Simulation summary

crystal; symmetry; case; functional; remark; formation energy from the elements [eV/atom]
Co2Ni3Al3; Amm2; -; SevenNet-0 (machine-learned potential); doubtful: it relaxed to a cell whose proportions differ from the given one's by over 8%; -0.49
Cu4Sn3SiP8; C2; -; PBEsol; -; -0.04
CdMgSSe; Pmn2_1; -; PBEsol; -; -0.97
Nb2Si6Ti; C222; -; r2SCAN; -; -0.54
Hg2MgS3; Cmc2_1; -; PET-MAD-S 1.6 (machine-learned potential); -; -0.70
EuSSe; Cm; -; PBEsol; -; -1.42
Te2Zr; R-3m; two-dimensional structure, layer number N = 1; rVV10; -; -0.71
Sb2TeY3; P-3m1; -; r2SCAN; -; -1.51
BIr6Sc2; Fm-3m; -; OFR2; doubtful: it includes the strain energy of another functional's geometry; -0.77
Ba2CaFe2O9Ru; P-3m1; -; HSE06; doubtful: it includes the strain energy of another functional's geometry; -1.98
YIn2Sc3Pd6; Immm; -; optB88-vdW; doubtful: it includes the strain energy of another functional's geometry; -0.86
CoMg3Rh3Ti; I2_12_12_1; -; PBEsol; -; -0.45
L21 InPd2Ti; -; -; PBEsol; -; -0.60
NaLiMgZrSe4; P2/m; -; HSE06; -; -1.45
Al3FeI4Y4; Cm; -; rev-vdW-DF2; -; -1.01
HfMo2S5Se5Ti2; Cm; -; r2SCAN+rVV10; -; -1.13